First-principles data

## CsCl-type RuAl bicrystal with Ni-for-Ru substitution at its Σ5 (210)[001] symmetric tilt boundary, 0.84 at/nm² of solute
r²SCAN + Landauer transport results
remark: this method missed its lab check on pure metals' clean boundaries; the solute hardly binds there; the solute's site lies off the boundary plane; may not be converged
solute contribution to the specific grain boundary resistance: 0.13 fΩ m²
area-specific resistance: 1.93 fΩ m²
average probability of electron reflection: 72.1 %
G/A (Landauer): 0.3729 ×10¹⁵ S/m²

## Ti replacing Si at a (111) twin boundary in NiSi (MnP-type), 2.63 at/nm² of solute
r²SCAN + Landauer transport results
remark: this method missed its lab check on pure metals' clean boundaries; the solute changed the boundary's structure; may not be converged
solute contribution to the specific grain boundary resistance: 0.47 fΩ m²
area-specific resistance: 2.02 fΩ m²
average probability of electron reflection: 55.3 %
G/A (Landauer): 0.2738 ×10¹⁵ S/m²

## carbon-containing Σ = 3 (111)[1-10] symmetrical tilt (coherent twin) boundary in face-centred cubic Ir, interstitial segregant, 5.21 atoms/nm² of boundary
LAK + Landauer transport results
remark: the same calculation in r2SCAN missed its lab check on pure metals' clean boundaries; the solute hardly binds there; the solute's site lies off the boundary plane; may not be converged
solute contribution to the specific grain boundary resistance: 0.18 fΩ m²
area-specific resistance: 0.279 fΩ m²
average probability of electron reflection: 34.2 %
G/A (Landauer): 1.223 ×10¹⁵ S/m²

## N-doped Σ7 (321)[-111] symmetric tilt grain boundary of bcc W, interstitial segregant, 2.66 atoms/nm² of boundary
PBEsol + Landauer transport results
remark: the same calculation in r2SCAN missed its lab check on pure metals' clean boundaries; may not be converged
solute contribution to the specific grain boundary resistance: 0.21 fΩ m²
area-specific resistance: 1.31 fΩ m²
average probability of electron reflection: 54.5 %
G/A (Landauer): 0.4153 ×10¹⁵ S/m²

## Cu at the Σ3(112)[1-10] symmetric tilt GB in fcc Al, substitutional solute on the Al site, 2.56 atoms nm⁻²
PBEsol + Landauer transport results
remark: the same calculation in r2SCAN missed its lab check on pure metals' clean boundaries; the solute changed the boundary's structure; may not be converged
solute contribution to the specific grain boundary resistance: 0.014 fΩ m²
area-specific resistance: 0.309 fΩ m²
average probability of electron reflection: 31.6 %
G/A (Landauer): 1.023 ×10¹⁵ S/m²

## Σ3 (111) symmetric tilt grain boundary about the [1-10] axis in CsCl-type NiAl, with Mo substituting for Al, 7.04 at/nm² of solute
r²SCAN + Landauer transport results
remark: this method missed its lab check on pure metals' clean boundaries; may not be converged
solute contribution to the specific grain boundary resistance: 0.804 fΩ m²
area-specific resistance: 1.50 fΩ m²
average probability of electron reflection: 61.8 %
G/A (Landauer): 0.4114 ×10¹⁵ S/m²

## Mg at the Σ5 [001] symmetric tilt grain boundary with (310) boundary plane in fcc Rh, substitutional solute on the Rh site, 4.38 atoms nm⁻²
LAK + Landauer transport results
remark: the same calculation in r2SCAN missed its lab check on pure metals' clean boundaries; the solute changed the boundary's structure; may not be converged
solute contribution to the specific grain boundary resistance: 0.039 fΩ m²
area-specific resistance: 0.541 fΩ m²
average probability of electron reflection: 56.3 %
G/A (Landauer): 1.041 ×10¹⁵ S/m²

## grain-boundary Si in fcc Cu (Σ13 symmetric tilt, plane (510), axis [001]), substitutional solute on the Cu site, 1.02 atoms nm⁻²
PBEsol + Landauer transport results
remark: the same calculation in r2SCAN missed its lab check on pure metals' clean boundaries; may not be converged
solute contribution to the specific grain boundary resistance: 0.046 fΩ m²
area-specific resistance: 0.158 fΩ m²
average probability of electron reflection: 15.2 %
G/A (Landauer): 0.9613 ×10¹⁵ S/m²

## W substituting for Al at the Σ11 (113)[1-10] symmetric tilt grain boundary in L12 Al3Sc, 1.81 solute atoms per nm²
LAK + Landauer transport results
remark: the same calculation in r2SCAN missed its lab check on pure metals' clean boundaries; may not be converged
solute contribution to the specific grain boundary resistance: -0.14 fΩ m²
area-specific resistance: 1.64 fΩ m²
average probability of electron reflection: 48.3 %
G/A (Landauer): 0.2950 ×10¹⁵ S/m²

## Sn at the (11-22)[1-100] symmetric tilt grain boundary in hcp Ru, substituting for Ru, 4.23 solute atoms per nm²
r²SCAN + Landauer transport results
remark: this method missed its lab check on pure metals' clean boundaries; may not be converged
solute contribution to the specific grain boundary resistance: 0.29 fΩ m²
area-specific resistance: 0.682 fΩ m²
average probability of electron reflection: 53.4 %
G/A (Landauer): 0.7825 ×10¹⁵ S/m²

## Mg_Al substitutional defect at the θ-CuAl2 (211) twin interface, 2.71 at/nm² of solute
PBEsol + Landauer transport results
remark: the same calculation in r2SCAN missed its lab check on pure metals' clean boundaries; may include another fault beside the boundary; may not be converged
solute contribution to the specific grain boundary resistance: 0.108 fΩ m²
area-specific resistance: 0.975 fΩ m²
average probability of electron reflection: 49.0 %
G/A (Landauer): 0.5031 ×10¹⁵ S/m²

## Ni-doped Σ17(530)[001] symmetric tilt grain boundary in bcc Mo, substitutional solute on the Mo site, 1.15 atoms nm⁻²
r²SCAN + Landauer transport results
remark: this method missed its lab check on pure metals' clean boundaries; may not be converged
solute contribution to the specific grain boundary resistance: -0.067 fΩ m²
area-specific resistance: 0.793 fΩ m²
average probability of electron reflection: 48.7 %
G/A (Landauer): 0.6140 ×10¹⁵ S/m²

## Ru-for-Co substitution at the Σ3 (112)[1-10] STGB of fluorite-structured CoSi2, 2.89 at/nm² of solute
LAK + Landauer transport results
remark: the same calculation in r2SCAN missed its lab check on pure metals' clean boundaries; may not be converged
solute contribution to the specific grain boundary resistance: 0.2 fΩ m²
area-specific resistance: 2.00 fΩ m²
average probability of electron reflection: 61.8 %
G/A (Landauer): 0.3083 ×10¹⁵ S/m²

## Mn substituting for Ti at the (113) twin boundary in C54 TiSi2, 2.79 solute atoms per nm², with a the shortest axis and c the longest
PBEsol + Landauer transport results
remark: the same calculation in r2SCAN missed its lab check on pure metals' clean boundaries; what a magnetic solute adds depends strongly on the functional; the functionals differ on the solute's moment; may not be converged; its magnetic state is unsure
solute contribution to the specific grain boundary resistance: 0.46 fΩ m²
area-specific resistance: 2.11 fΩ m²
average probability of electron reflection: 55.9 %
G/A (Landauer): 0.2646 ×10¹⁵ S/m²